Formula	Symmetry	Case	Method	Remark	Result
a-InGaZnO (In:Ga:Zn = 10:1:1)	-	In atom (bonded to 5 O; 3.68 Å from the defect) at interstitial H (charge -1; as H on metal; nearest metals In at 1.8 Å, In at 2.0 Å, Ga at 3.2 Å, In at 3.3 Å and Zn at 3.5 Å)	r2SCAN	not checked against measurements; a learned potential made the glass; usually not the lowest form at this charge; without the cell's charged background, about 0.2 eV higher per unit of positive charge; with the core hole its sign may differ	initial-state In 1s core-level binding energy shift relative to the In average in the defect-free film 0.20 eV; initial-state In 1s core-level binding energy shift relative to the same atom in the defect-free structure -0.11 eV
ZrF4 bulk phase	C2/c	etch reaction ZrF4(s) + 4 HCOOH(g) → Zr(HCOO)4(g) + 4 HF(g)	ωB97M-V//r2SCAN+rVV10	only r2SCAN+rVV10 has a lab check's verdict	ΔE_rxn per atom removed (overall reaction) 3.31 eV
amorphous SiO2 with 4.1 OH per 100 Å² of surface	-	reaction O-[C5H13O2Si]* + Hf(MeCp)2Me(OMe) → O-Hf(MeCp)2(OMe)* + [C5H13O2Si]Me (Hf(MeCp)2Me(OMe) = methoxo(methyl)bis(methylcyclopentadienyl)hafnium) at a full inhibitor layer of trimethoxy(propyl)silane (bound by Si(nPr)(OMe)3 + H* → SiC5H13O2* + CH4O; 2.8 per nm²), less one molecule per cell,, A = 1.45 nm², P = 10 Pa	transition-state theory on rev-vdW-DF2//r2SCAN+rVV10	not checked against measurements; a spectator ligand has slipped on or left its metal; an unconfirmed saddle; one patch of a glass that a learned potential made; the slab has a lower form; with estimated vibrations	log10(k/s⁻¹) from the adsorbed state at 250 °C -11.4
clean Si(111)-2×2 with adatoms	-	band of the rock of GeH3 bonded to Si (2 modes per cell) at the reacting site after the step GeH4(g) → GeH3* + H* (at an adatom and the nearest rest atom (bare Si and bare Si)), 1.5 nm² surface cell	rev-vdW-DF2	the product may have lower forms	intensity-weighted harmonic frequency ΣI_iω_i/ΣI_i 429 cm⁻¹
bare Ru(0001) following bromine adsorption, 1.3 × 10¹⁴ cm⁻² Br added	-	0.76 nm² supercell	r2SCAN+rVV10	-	mean Bader atomic charge q_B of added fcc-site Br bonded to 3 neighboring Ru -0.37 e; d_avg(Br–Ru) for fcc-hollow Br adatoms each bound to 3 Ru 2.598 angstrom
the gas-phase reaction Br2 → 2 Br	-	-	a collision-limit estimate on PBE0-D3(BJ) with Lindemann falloff	not checked against measurements	log10 of an upper bound on the rate constant in s⁻¹ at 300 °C, in 100 Pa of N2 -10.3
bare Co(0001)	-	O atom (in C5O5W; bonded to C, and to Co of the surface; O-C 1.22 Å, O-surface Co 2.09 Å) of reacted W(CO)6 (split into C5O5W (on Co) and CO (on Co)), coverage 1.19 per nm²	PBEsol ΔSCF on r2SCAN+rVV10 geometries	its lab check passed, but had no case like this; other products may be lower	O 1s XPS peak position on a Fermi-referenced binding-energy scale calibrated with one measured line 531.01 eV
amorphous InGaZnO4 of low density (4.75 g/cm³)	-	O atom (bonded to 2 In and 2 Zn at 1.99 to 2.24 Å), defect-free, quenched sample 7	r2SCAN	such values missed their lab check; a learned potential made the glass; the sign means little, as η is near 1	¹⁷O QCC (C_Q) -1.39 MHz; EFG asymmetry parameter η 0.97
reaction TiCl* + H* → Ti* + HCl* on Si/Ti-terminated C54-TiSi2(131) (axes a < b < c)	-	-	harmonic transition-state theory on rev-vdW-DF2	this method missed its lab check on barriers; freeing the products takes more than this barrier; no saddle, and the path may rise further; a reactant or product has no intact minimum	log10(k_f/s⁻¹) at 200 °C, per site at unit coverages -8.7; log10(k_f/s⁻¹) at 300 °C, per site at unit coverages -4.8; log10(k_f/s⁻¹) at 400 °C, per site at unit coverages -2.0
amorphous Al2O3 with one added Sn atom	-	q = +1, midgap Fermi level, mean over the most stable site in each supercell	r2SCAN+rVV10 on r2SCAN geometries	not checked against measurements; a learned potential made the glass	dissolution energy relative to bulk Sn 2.18 eV; E_sol (ref. free Sn atom) -1.21 eV
gas-phase dissociation IrCp(chd) → Ir(chd) + Cp	-	chd: 1,3-cyclohexadiene	B2GP-PLYP-D3(BJ)//ωB97X-D3(BJ)	not checked against measurements	bond dissociation energy at 0 K 5.71 eV
a-Ta2O5	-	reaction Ta-O + HF → Ta-F + H-O of one molecule with one Ta-O bond, at the TS geometry, for one 2.07 Å bond chosen as representative, with 6 O around the Ta under attack and 3 Ta around the leaving O, at 106° and 106° to the bond	r2SCAN+rVV10	a learned potential made the glass; other bonds change too; the attacked bond doesn't fully break; a higher saddle may lie on the way	imaginary vibrational frequency with the remaining glass atoms frozen 235 cm⁻¹; distance between the attacked Ta and the leaving O 2.09 angstrom; r(Ta_attacked–F_molecule) 2.09 angstrom; internuclear distance r from the transferred H to the F of the attacking molecule 2.59 angstrom; distance d(O–H) between the leaving and transferred atoms 1.17 angstrom
hexagonal BN	-	aluminum interstitial	r2SCAN+rVV10	-	Bader charge of the Al atom in charge state +3 2.52 e; Bader charge of the Al atom in charge state +1 0.95 e; Bader charge of the Al atom in charge state 0 0.81 e; Bader charge of the Al atom in charge state -1 1.50 e
Ta-doped Σ5 (001) twist grain boundary of bcc Mo	-	Mo-site substitution, solute areal density 2.01 nm⁻²	LAK + Landauer transport	the same calculation in r2SCAN missed its lab check on pure metals' clean boundaries; may not be converged	impurity-induced excess boundary resistance (resistance × area) 0.070 fΩ m²; RA product 1.26 fΩ m²; ⟨R⟩, average electron reflection probability 60.0 %; area-normalized Landauer conductance 0.4780 ×10¹⁵ S/m²
silicon dangling bond with two silicon back bonds and one oxygen back bond near the interface of lanthanum-doped HfO2 on SiO2/Si(001)	-	0.4 Å into the Si from interface 4, the lower (001) face of Si against SiO2, Fermi level at the VBM of Si, against H2 molecules	HSE06	one site in one model; not checked against measurements	defect formation energy at charge +1, measured from the H-passivated configuration of the site 1.13 eV; defect formation energy at charge 0, measured from the H-passivated configuration of the site 1.39 eV; defect formation energy at charge -1, measured from the H-passivated configuration of the site 2.52 eV
W	Im-3m, #229	[1-10] step on the (110) surface, one atomic layer in height, derived from (7 7 -2) without reconstruction, steps separated by terraces of width 11.1 Å	PBEsol	-	reduction in step energy per period due to relaxation 437 meV; number of extra broken bonds per step period relative to the terraces (3.28 Å cutoff) 4; translational period parallel to the ledge 4.46 angstrom; h_step 2.23 angstrom
Sb substituting for Si at the coincidence interface of tetragonal WSi2(110) with Ti-terminated TiN(111)	-	solute coverage 1 atom per 0.71 nm², 4:9 coincidence cell, 0.2° rotation, TiN strained 1.2% and 0.4%	r2SCAN	not checked against measurements; an idealized interface, with no sites tried inside the TiN; the conductor would break within itself first	surface segregation energy from a substitutional site in bulk WSi2 to the TiN fracture surface (negative if favorable) -3.55 eV
monoclinic HfO2	-	sulfur at the oxygen position, 3-fold Hf-coordinated O site, mean distance 2.08 Å, total magnetic moment 1 μB for q = +3 and 0 μB for q = +2	DD-r2SCAN	it has rearranged away from the named sites; one charge is never the lowest (negative U); such values missed their lab check	vertical transition energy for radiative electron capture, initial charge state +3 3.66 eV; vertical absorption energy for exciting an electron from the defect at charge +2 to the conduction band 6.50 eV
sinoite (Si2N2O)	-	copper at the silicon position, charge -1, spin 1, about C1 symmetry, nucleus: Cu with 1 O at 1.82 Å and 3 N at 1.87 to 1.91 Å, part of the defect and with the most spin	DD-PBE0 on HSE06 geometries	transition-metal guests' couplings missed their lab check; the orbital term is left out, and may be large	axial hyperfine parameter b of copper-63 (A∥ = a_iso + 2b) -37.8 MHz
gaseous SeOF⁻	-	singlet, anion of: fluorooxoselenium	r2SCAN-D4//ωB97X-D3(BJ)	-	singlet–triplet electronic energy gap (E_T − E_S) 0.15 eV
rutile SnO2	P42/mnm, #136	silver at the tin position	DD-RSH-CAM	-	zero-phonon line for electron capture in charge state 0 2.29 eV; E_rel (e⁻ capture at q = 0) 1.02 eV; mean phonon energy E_ph for capture of an electron by the 0 charge state 76 meV; Huang–Rhys factor S (lower bound, electron capture, q = 0) 13.4; classical electron capture barrier for charge state 0 0.40 eV; emission peak energy for radiative electron capture in charge state 0 1.27 eV
Ce-doped o-HfO2 (Pca2₁) at 12.5% cation substitution with clustered dopants	-	zero stress, Hf28Ce4O64 supercell, single domain, axis 1 ∥ long axis, axis 3 ∥ P (fluorite reference)	HSE06	not checked against measurements	piezoelectric coefficient e33 -1.42 C/m2; piezoelectric coefficient e31 -1.86 C/m2; piezoelectric coefficient e32 -1.44 C/m2; piezoelectric coefficient e15 -0.27 C/m2; piezoelectric coefficient e24 0.52 C/m2
gas-phase ZrCl4(OH2) fragmenting into ZrCl3(OH2) and atomic chlorine	-	-	ωB97M-V//ωB97X-D3(BJ)	not checked against measurements	bond dissociation energy at 0 K 4.71 eV
amorphous In-Ga-Zn oxide (In:Ga:Zn = 1:3:6)	-	O atom (bonded to 1 Ga and 3 Zn at 1.85 to 2.13 Å), defect-free, quenched sample 4	LAK on r2SCAN geometries	such values missed their lab check; a learned potential made the glass	¹⁷O QCC (C_Q) 1.72 MHz